Calculated properties

## ScNbCu (P4/nmm)
DFT-r2SCAN results
average interband dielectric loss factor ε″ over the 800–2500 nm band: 36

## La2Ni3Ga (Fmmm, #69)
DFT-r2SCAN results
average interband dielectric loss factor ε″ over the 800–2500 nm band: 43

## Y6NiZn5 (Cmmm, #65)
DFT-r2SCAN results
average interband dielectric loss factor ε″ over the 800–2500 nm band: 24

## PuRuAsH2 (Cmcm, #63)
DFT-r2SCAN results
average interband dielectric loss factor ε″ over the 800–2500 nm band: 27

## Y3Ag2Sn (Cmmm, #65)
DFT-r2SCAN results
average interband dielectric loss factor ε″ over the 800–2500 nm band: 22

## MgCu4Al3 (P4/mmm, #123)
DFT-r2SCAN results
average interband dielectric loss factor ε″ over the 800–2500 nm band: 27

## Pd4AgBi (C2/m)
DFT-r2SCAN results
average interband dielectric loss factor ε″ over the 800–2500 nm band: 44

## La2Au4GaGe3 (P-4m2, #115)
DFT-r2SCAN results
average interband dielectric loss factor ε″ over the 800–2500 nm band: 25